According to r²SCAN, BaPd₄Bi₂ (I4/mcm, No. 140) has a volume-normalized absorption cross section of a small nanosphere in water (400–700 nm) of 19 μm²/μm³ and a volume-normalized absorption cross section of a small nanosphere in water (700–1350 nm) of 8.8 μm²/μm³.
According to r²SCAN, Pd₄Au₃Ga (I4/mmm, No. 139) has a volume-normalized absorption cross section of a small nanosphere in water (400–700 nm) of 20 μm²/μm³ and a volume-normalized absorption cross section of a small nanosphere in water (700–1350 nm) of 4.2 μm²/μm³.
According to r²SCAN, Y₂ScPt₃Si₄ (P4̄m2, No. 115) has a volume-normalized absorption cross section of a small nanosphere in water (400–700 nm) of 17 μm²/μm³ and a volume-normalized absorption cross section of a small nanosphere in water (700–1350 nm) of 7.1 μm²/μm³.
According to r2SCAN+rVV10, Y₄GeSbSe₂ (P2/m, No. 10) has a volume-normalized absorption cross section of a small nanosphere in water (400–700 nm) of 14 μm²/μm³ and a volume-normalized absorption cross section of a small nanosphere in water (700–1350 nm) of 8.0 μm²/μm³.
At the r²SCAN level, LuGa3 (Pm-3m) shows a volume-normalized absorption cross section of a small nanosphere in water (400–700 nm) of 9.0 μm²/μm³ and a volume-normalized absorption cross section of a small nanosphere in water (700–1350 nm) of 3.6 μm²/μm³.
According to r²SCAN, YMgZn (Pnma, No. 62) has a volume-normalized absorption cross section of a small nanosphere in water (400–700 nm) of 18 μm²/μm³ and a volume-normalized absorption cross section of a small nanosphere in water (700–1350 nm) of 7.2 μm²/μm³.
At the r²SCAN level, ZnSc₆Se₃S₂ (C2/m, No. 12) shows a volume-normalized absorption cross section of a small nanosphere in water (400–700 nm) of 29 μm²/μm³ and a volume-normalized absorption cross section of a small nanosphere in water (700–1350 nm) of 8.3 μm²/μm³.
According to r²SCAN, Sc₂Hf₂Sn₂C (I4/mmm, No. 139) has a volume-normalized absorption cross section of a small nanosphere in water (400–700 nm) of 14 μm²/μm³ and a volume-normalized absorption cross section of a small nanosphere in water (700–1350 nm) of 4.7 μm²/μm³.
At the r²SCAN level, MgAgAu₂ (I4̄m2, No. 119) shows a volume-normalized absorption cross section of a small nanosphere in water (400–700 nm) of 31 μm²/μm³ and a volume-normalized absorption cross section of a small nanosphere in water (700–1350 nm) of 2.0 μm²/μm³.
At the r²SCAN level, Y₂Ir₃CuP₄ (P4̄m2, No. 115) shows a volume-normalized absorption cross section of a small nanosphere in water (400–700 nm) of 16 μm²/μm³ and a volume-normalized absorption cross section of a small nanosphere in water (700–1350 nm) of 7.8 μm²/μm³.
At the r²SCAN level, La₈RuGa₂ (C2/m, No. 12) shows a volume-normalized absorption cross section of a small nanosphere in water (400–700 nm) of 12 μm²/μm³ and a volume-normalized absorption cross section of a small nanosphere in water (700–1350 nm) of 3.9 μm²/μm³.
At the r²SCAN level, SrRhIrGa₂ (I4̄m2, No. 119) shows a volume-normalized absorption cross section of a small nanosphere in water (400–700 nm) of 19 μm²/μm³ and a volume-normalized absorption cross section of a small nanosphere in water (700–1350 nm) of 3.9 μm²/μm³.